trigonal BaAg2SnSb2 (barium silver tin antimonide) [P-3m1] by r2SCAN+rVV10 => percentage of solar radiation absorbed by an opaque slab 43 %, light transmittance τ_v of a 10 nm layer 16 %, width of the hyperbolic region 0.00 eV, mean interband ε″ (800–2500 nm) 26
hexagonal intermetallic Y3CoGa5 [P-62m] by r2SCAN => number of 4d electrons per yttrium atom in filled states 2.1, yttrium 4d band centre (filled states only, Fermi level at zero) -2.09 eV, number of 3d electrons per cobalt atom in filled states 8.0, cobalt 3d band centre (filled states only, Fermi level at zero) -1.14 eV, number of 4s electrons per gallium atom in filled states 1.0, gallium 4s band centre (filled states only, Fermi level at zero) -6.48 eV
monoclinic PuCuNaTeSe2 [P2_1/m] by r2SCAN+rVV10 => local magnetic moment on Cu -0.07 μ_B, local magnetic moment on Pu 4.44 μ_B, local magnetic moment on Te -0.07 μ_B
Zr6CoAs2 [P-62m] by r2SCAN => unscreened plasma frequency 3.24 eV, root-mean-square Fermi velocity 3.23 ×10⁵ m/s, figure of merit ρ_0λ 15.7 ×10⁻¹⁶ Ω m², ħω_p,min 2.09 eV, highest plasma frequency ω_p in any direction 4.77 eV, ρ_0λ along the best axis 7.55 ×10⁻¹⁶ Ω m²
Ba2Bi [I4/mmm] by r2SCAN+rVV10 => R(450 nm) 38 %, R(550 nm) 40 %, R(633 nm) 37 %, R(650 nm) 36 %
orthorhombic ordered SrGe1.5Si0.5 [Fmmm] by r2SCAN => average Sr Bader charge 1.38 e, average Ge Bader charge -0.76 e, average Si Bader charge -0.49 e
Ti5Rh6In [P2/m] by r2SCAN => number of 3d electrons per titanium atom in filled states 2.7, titanium 3d band centre (filled states only, Fermi level at zero) -2.66 eV, number of 4d electrons per rhodium atom in filled states 8.3, rhodium 4d band centre (filled states only, Fermi level at zero) -3.32 eV, number of 5s electrons per indium atom in filled states 1.1, indium 5s band centre (filled states only, Fermi level at zero) -6.99 eV
rhombohedral intermetallic SrRhCu2Ga4 [R-3m] by r2SCAN (remark: metallic, and in good metals electrons carry most of the heat) => bulk/shear modulus ratio 2.10, speed of sound (longitudinal) 4.38 km s⁻¹, transverse speed of sound 2.37 km s⁻¹, Debye-averaged speed of sound 2.64 km s⁻¹, θ_D 301 K, glass limit of κ_lat 0.74 W/m-K
monoclinic MnF5 (manganese fluoride) [P2_1] by r2SCAN+U+rVV10 => average volume per atom 12 Å3/atom
triclinic CdCs4Ge2O7 [P-1] by HSE06 => calculated electronic band gap 3.7 eV
monoclinic BaBi2Ga2O7 (barium bismuth gallium oxide) [C2] by r2SCAN => number of 5p electrons per barium atom in filled states 5.9, VBM-referenced center of mass of the occupied Ba 5p partial DOS -10.25 eV, number of 6s electrons per bismuth atom in filled states 1.6, VBM-referenced center of mass of the occupied Bi 6s partial DOS -7.85 eV, number of 6p electrons per bismuth atom in filled states 1.5, VBM-referenced center of mass of the occupied Bi 6p partial DOS -2.80 eV
scheelite-type YVO4 [I41/a] by r2SCAN => r2SCAN gap without SOC 3.18 eV; vs experiment: YVO4 (I41/amd): band gap = 3.5 eV
Ba2GeAsN [P21/m] by r2SCAN+rVV10 => average volume per atom 26 Å3/atom
PtCu6Zn [P4/mmm] by r2SCAN => number of 5d electrons per platinum atom in filled states 9.3, platinum 5d band centre (filled states only, Fermi level at zero) -3.52 eV, number of 3d electrons per copper atom in filled states 9.8, copper 3d band centre (filled states only, Fermi level at zero) -2.99 eV, number of 3d electrons per zinc atom in filled states 10, zinc 3d band centre (filled states only, Fermi level at zero) -7.75 eV
orthorhombic Ru2Sr2GeN [Immm] by r2SCAN => absorption cross section per particle volume (C_abs/V) for a small sphere immersed in water, 400 to 700 nm 19 μm²/μm³, absorption cross section per particle volume (C_abs/V) for a small sphere immersed in water, 700 to 1350 nm 6.9 μm²/μm³
orthorhombic intermetallic Ti5Ru6Sn [Immm] by r2SCAN => modulus of rigidity 119 GPa, Young's modulus (Y) 305 GPa, Poisson's ratio 0.28, D_calc 9.05 g cm⁻³, modulus of hydrostatic compression 228 GPa, universal anisotropy index A^U 0.15